{"compound": "H_i in a-Ga-Zn-O (Ga:Zn = 5:1)", "system": "charge: -1, species: hydroxyl, metal neighbors of O: Ga 2.08 Å, Zn 2.08 Å, Ga 2.18 Å, H to next O: 1.68 Å", "method": "r²SCAN", "remark": "a learned potential made the glass; this method's wavenumbers just missed their lab check", "harmonic O-H stretch wavenumber [cm-1]": 3085, "O-H bond length [Å]": 0.997, "Bader charge of H [e]": 0.62}
{"compound": "H_i in amorphous InGaZnO4 with a low mass density of 5.53 g/cm³", "system": "H in a hydroxyl, charge state q = -1, hydroxyl O attached to Ga at 1.91 Å and to In at 2.18 Å, next O 1.94 Å from this H", "method": "r²SCAN", "remark": "a learned potential made the glass; this method's wavenumbers just missed their lab check", "harmonic O-H stretch wavenumber [cm-1]": 3565, "O-H bond length [Å]": 0.973, "Bader charge of H [e]": 0.59}
{"compound": "hydrogen interstitial defect in amorphous In-Ga-Zn oxide of metal composition In:Ga:Zn = 1:4:1", "system": "q = +1, H attached to an O that binds Ga at 1.94 Å and 1.95 Å, with the second-nearest O 1.97 Å from H", "method": "r²SCAN", "remark": "a learned potential made the glass; this method's wavenumbers just missed their lab check", "harmonic O-H stretch wavenumber [cm-1]": 3667, "O-H bond length [Å]": 0.969, "Bader charge of H [e]": 0.62}
{"compound": "H_i in a-In-Zn-O (In:Zn = 2:1)", "system": "q = -1, hydroxyl site: O coordinated by Zn (2.12 Å), In (2.17 Å), In (2.30 Å), next O 1.96 Å away from H", "method": "r²SCAN", "remark": "a learned potential made the glass; this method's wavenumbers just missed their lab check", "harmonic O-H stretch wavenumber [cm-1]": 3478, "O-H bond length [Å]": 0.979, "Bader charge of H [e]": 0.60}